- BeAgAuGeO4 [I-4, no. 82]: r2SCAN+D3(BJ)-ATM (remark: doubtful: the cell and its end members may not have kept one structure) excess enthalpy over a mechanical mixture of I-4 BeAg2GeO4 and I-4 BeAu2GeO4 -3.796 meV per atom